formula	space group	system	functional	remark	result	measured
cubic SrTiO3	Pm-3m	neutral O interstitial, 40-atom cell, from the pure elements	MACE-MPA-0 (machine-learned potential)	-	defect formation enthalpy ΔH_f 3.58 eV	-
PbSnSTe	R3m, No. 160	-	PET-OMAD-S (machine-learned potential)	-	volume per atom 28.3 Å3/atom	-
Ga2SeS	P6_3mc, No. 186	Cl-on-S substitution, under -1.5% of biaxial strain in the (0001) plane, 12.5% Cl	PBE+D3(BJ)	doubtful: the moment doesn't fit the electron count, so bands are partly filled on this k-mesh	total magnetic moment per cell 0.778 μB; maximum atom-resolved spin moment 0.042 μB	-
Li6SbBi	R-3m, No. 166	Sn-on-Bi substitution, under -0.5% of biaxial strain in the (0001) plane ({111} on the underlying cubic axes), 1 in 4	GGA-PBEsol	doubtful	ΔE_sub 0.77 eV	-
CoPd	P-6m2	(11-20) surface, 5.3 Å film	GGA-PBE	-	near-Fermi-level density of states (DOS, window half-width ≈ 0.2 eV) 1.340 states/eV per atom; spin polarization near the Fermi level -78.99 %; maximum atom-resolved spin moment 2.061 μB	-
RuAg2(111) slab	Fm-3m, No. 225	7.2 Å film	LDA	-	net spin moment 0.63 μ_B/atom	-
cinnabar HgTe(10-10) slab	P3_121, No. 152	6.8 Å film	HSE06@PBE	-	EA 3.97 eV	HgTe (F-43m): electron affinity = 5.5 eV
CoNi3Si4	R3, No. 146	Al-on-Si substitution (next to 1 Co, 6 Ni and 6 Si), 12.5% Al	GGA-PBE	doubtful: the average over energy may be far from the value at the Fermi level itself, and can even change the other way	near-Fermi-level density of states (DOS, window half-width ≈ 0.4 eV) 0.332 states/eV per atom	-
Zn5S2Se2Te	Imm2, No. 44	-	GGA-PBEsol	-	bulk elastic modulus 68 GPa	-
SiGe2N4	Fd-3m, No. 227	-	GGA-PBE	-	mean high-frequency relative permittivity 6.436	-
Hf3NbN4	Pm-3m, No. 221	S-on-N substitution (next to 6 Hf), 1 in 16	GGA-PBE	doubtful: it includes the strain energy of another functional's geometry	ΔE_sub 3.36 eV	-
ZnO	F-43m	(110) surface, 4.9 Å film	GGA-PBE	-	EA 4.39 eV	ZnO (P63mc): electron affinity = 4.35 eV (approximate)